According to PBE, monoclinic HfZrTi2Si8 in Cm, #8 (-0.5% biaxial strain parallel to (001)) has a first-shell Si bond distance (max.) of 2.803 Å and an out-of-plane strain normal to (001) of 0.367 %.
At the PBEsol level, monoclinic SnGe2Si3N8 in Pm, #6 (+3.6% biaxial strain parallel to (001)) shows a first-shell Si bond distance (max.) of 1.839 Å and an out-of-plane strain normal to (001) of -3.460 %.
At the PBEsol level, sinoite (Si2N2O) (-2.4% biaxial strain parallel to (001)) shows a first-shell Si bond distance (max.) of 1.723 Å and an out-of-plane strain normal to (001) of 0.412 %.
According to PBEsol, GeSi3O8 in C2/m (+1.5% biaxial strain in the (100) plane) has a first-shell Si bond distance (max.) of 1.847 Å and an out-of-plane strain normal to (100) of -1.389 %.
According to PBE, monoclinic GeSi2N4 in P21/m, #11 (+0.8% axial strain in the [001] direction) has a first-shell Si bond distance (max.) of 1.764 Å and an average transverse strain of -0.224 %.
At the PBEsol level, orthorhombic PtSi in Pnma, #62 (-4.5% biaxial strain parallel to (001)) shows a first-shell Si bond distance (max.) of 2.710 Å and an out-of-plane strain normal to (001) of 5.067 %.
At the PBE level, Ti2SiGe in Pmmm shows a first-shell Si bond distance (max.) of 2.921 Å.
According to PBEsol, C54 TiSi2 in Fddd, #70 (at p = 6 GPa) has a first-shell Si bond distance (max.) of 2.730 Å and a change in cell volume of -3.602 %.